DFT results

In the lab, Ga2O3 (β, monoclinic, C2/m) shows a static permittivity of 10. With r2SCAN, we obtain for orthorhombic Ga2O3 (Cmc21) a static ε_r of 7.1. With r2SCAN, we obtain for BaTiO(BO3)F (P63) a static ε_r of 12.1. With HSE06, we obtain for trigonal Ta3CaON5 (P31) a static ε_r of 47.8. With r2SCAN, we obtain for monoclinic NbScCa2O6 (P21/c) a static ε_r of 36.1.